First-principles data

When TiMnIrGe in F-43m is calculated with r2SCAN meta-GGA (remark: signs depend on the cell's orientation), the piezoelectric charge coefficient d14 is -4.5 pC/N. We ran HSE06 hybrid DFT on conduction electrons in Ca2Bi2O5 in P-1 and found that its Seebeck coefficient S at T = 900 K and doping concentration 1e+18 cm⁻³ is -690 μV K⁻¹, its Seebeck coefficient S at T = 900 K and doping concentration 1e+19 cm⁻³ is -492 μV K⁻¹, its Seebeck coefficient S at T = 900 K and doping concentration 1e+20 cm⁻³ is -292 μV K⁻¹ and its Seebeck coefficient S at T = 900 K and doping concentration 1e+21 cm⁻³ is -82 μV K⁻¹. We ran r²SCAN+rVV10 on YScSe3 in R3 and found that its per-axis rms displacement of Y atoms from equilibrium at 298 K is 0.095 Å, its per-axis rms displacement of Sc atoms from equilibrium at 298 K is 0.095 Å and its per-axis rms displacement of Se atoms from equilibrium at 298 K is 0.095 Å. We ran r²SCAN+rVV10 on Ag2CuVTe4 in P-42m and found that its first-neighbor distance r(Cu–Te) is 2.52 Å, its first-neighbor distance r(V–Te) is 2.60 Å and its first-neighbor distance r(Ag–Te) is 2.71 Å. When ZnMnSiO4 in Cmcm is calculated with r²SCAN+U and HSE06, the total (electronic + ionic) dielectric constant is 11.2. When conduction electrons in stannous sulfate (SnSO4) in Pnma is calculated with HSE06 + spin-orbit coupling, the Seebeck coefficient S at T = 900 K and doping concentration 1e+18 cm⁻³ is -708 μV K⁻¹, the Seebeck coefficient S at T = 900 K and doping concentration 1e+19 cm⁻³ is -510 μV K⁻¹, the Seebeck coefficient S at T = 900 K and doping concentration 1e+20 cm⁻³ is -315 μV K⁻¹ and the Seebeck coefficient S at T = 900 K and doping concentration 1e+21 cm⁻³ is -138 μV K⁻¹. We ran r²SCAN + spin-orbit coupling on electrons in YSc3S6 in P21/m (remark: The undoped crystal's own electrons and holes change the coefficient by 10 μV/K or more up to 10¹⁸ per cm³ at 900 K, and the second set's often at heavier doping and lower temperature too. Those values hang on the gap, and on giving electrons and holes the same relaxation time. r2SCAN usually makes a gap too narrow. HSE06 gives these bands a gap of 1.55 eV) and found that its Seebeck coefficient S at T = 900 K and doping concentration 1e+18 cm⁻³ is -563 μV K⁻¹, its Seebeck coefficient S at T = 900 K and doping concentration 1e+19 cm⁻³ is -422 μV K⁻¹, its Seebeck coefficient S at T = 900 K and doping concentration 1e+20 cm⁻³ is -228 μV K⁻¹ and its Seebeck coefficient S at T = 900 K and doping concentration 1e+21 cm⁻³ is -63 μV K⁻¹. When MgNi2F6 in P-31m (evaluated at temperature T = 600 K) is calculated with r²SCAN+U, the frequency below which phonons contribute 50% of κL in 100 nm grains is 114 cm⁻¹ and the frequency below which phonons contribute 90% of κL in 100 nm grains is 298 cm⁻¹. When Rh2O3(II)-type Fe2O3 in Pbcn is calculated with r²SCAN+U, the average on-site force constant of Fe is 229 N/m and the average on-site force constant of O is 197 N/m. When conduction electrons in SbTeSe in C2/m is calculated with r²SCAN + spin-orbit coupling (remark: The undoped crystal's own electrons and holes change the coefficient by 10 μV/K or more up to 10¹⁹ per cm³ at 300 K, up to 10²⁰ at 600 K and up to 10²⁰ at 900 K, and the second set's often at heavier doping and lower temperature too. Those values, of which some even have their sign reversed, hang on the overlap, and on giving electrons and holes the same relaxation time. r2SCAN can close a real gap. HSE06 gives these bands a gap of 0.21 eV), the maximum power factor per unit relaxation time (PF/τ) for Seebeck magnitudes ≥ 100 μV/K at 600 K is 33 ×10¹⁰ W/(m K² s). We ran r2SCAN meta-GGA on cadmium(II) sulfate (CdSO4) in Cmcm and found that its vibrational free energy at 50 K is 87 meV per atom, its vibrational free energy at 100 K is 85 meV per atom, its vibrational free energy at 200 K is 73 meV per atom, its vibrational free energy at 298 K is 56 meV per atom, its vibrational free energy at 600 K is -31 meV per atom and its vibrational free energy at 1000 K is -198 meV per atom. We ran HSE06 + spin-orbit coupling on conduction electrons in Ca2ZnMoO6 in P2_1/c and found that its Seebeck coefficient S at T = 900 K and doping concentration 1e+18 cm⁻³ is -829 μV K⁻¹, its Seebeck coefficient S at T = 900 K and doping concentration 1e+19 cm⁻³ is -630 μV K⁻¹, its Seebeck coefficient S at T = 900 K and doping concentration 1e+20 cm⁻³ is -432 μV K⁻¹ and its Seebeck coefficient S at T = 900 K and doping concentration 1e+21 cm⁻³ is -239 μV K⁻¹.